Calculated properties

formula & system & method & remark & Zn 2p3/2 chemical shift referenced to the substrate's own Zn 2p3/2 line [eV] \\
\hline
bare a-InGaZnO$_4$ & surface Zn atom (bonded to 3 O, and to O of the adsorbate; 1.6 Å below the adsorbate-free surface's top heavy atom) beside intact adsorbed W(CO)6, coverage 0.86 per nm² & PBEsol ΔSCF on r²SCAN+rVV10 geometries & its lab check passed, but had no case like this; one small patch, and a learned potential made the glass; a bond of the surface opens & 0.32 \\
fluorinated wurtzite ZnO(10-10), with 11.9 F per nm² & surface Zn atom (bonded to 2 O and 2 F, and to Cl of the adsorbate; 2.7 Å below the adsorbate-free surface's top heavy atom) beside reacted MoO2Cl2 (split into ClMoO2 (on F, O and Zn) and Cl (on Zn)), coverage 0.75 per nm² & PBEsol ΔSCF on r²SCAN+rVV10 geometries & its lab check passed, but had no case like this; the surface is metastable, as it has a lower form; other products may be lower & 0.66 \\